First-principles data

With harmonic transition-state theory on rev-vdW-DF2, we obtain for the reaction Rh(C2H4)(acac)* → Rh(acac)* + C2H4* on Rh(100) (acac: acetylacetonate) (remark: this method missed its lab check on barriers) a log10(kf/s⁻¹) at 200 °C of 6.4, a log10(kf/s⁻¹) at 300 °C of 7.4, a log10(kf/s⁻¹) at 400 °C of 8.2 and a log10 of the reverse rate constant in s⁻¹ at 300 °C, per site at unit coverages of 8.5.